Computed values

compound, space group, case, method, remark, result
Ta2Mo2C3, R-3m, -, r²SCAN, -, formation energy from the elements -0.43 eV per atom
MgCd7Te8, F-43m, (110) surface, RPBE, relaxed again to a volume 9% larger than its try's, ΔE_H (RPBE) 1.59 eV
CaB₂C₆, No. 65, -, HSE, -, computed band gap 0.00 eV
2H-TaS2, P63/mmc, no spin, r2SCAN+rVV10, -, shear elastic modulus 34.6 GPa; modulus of elasticity 85.6 GPa
Cu₂ZnSiTeSe₃, No. 8, Au dopant on a Cu site, "the study of a defect (r2SCAN, against HSE06's band edges)", -, defect formation energy at mid-gap under the most favorable growth conditions 0.88 eV
Bi₂TeO₆(130) slab, No. 64, -, r²SCAN, -, surface energy per unit area 0.97 J/m²
schafarzikite (FeSb₂O₄), -, u: Fe 4, r2SCAN+U with 4 eV on Fe, -, η_OER 0.92 V; Gibbs free energy change for converting adsorbed OH to adsorbed O 1.21 eV; OH* binding free energy ΔG_OH 0.74 eV
CaGd₂BeO₅(100) slab, No. 33, -, r²SCAN, -, surface energy per unit area 1.46 J/m²
Y₃ThSb₄, No. 65, -, r2SCAN+rVV10, -, shear elastic modulus 42 GPa; modulus of elasticity 105 GPa
Ba2ZnTeO6, C2/m, -, HSE, -, "computed smallest direct band-gap energy Eg,dir 3.95 eV"
BaMnPF, No. 129, -, HSE, -, computed band gap 1.90 eV
orthorhombic GdVO₃, -, -, r2SCAN+U, -, magnetization M 1.00 Bohr magnetons per atom